PBEsol gives the band of the bend of SiH bonded to Cl and two Si (mixed with the wag of SiH2 bonded to two Si; the lower in wavenumber of 2 such; one mode per cell) at the reacting site before the step Cl* + H* → HCl(g) (with both atoms from the first of two neighbouring top atoms that aren't dimerised (SiH-Cl and SiH-H); each site atom also has an outer H) on otherwise H-covered Si(001)-2×1 (2.4 nm² cell) a harmonic normal-mode frequency of 608 cm-1.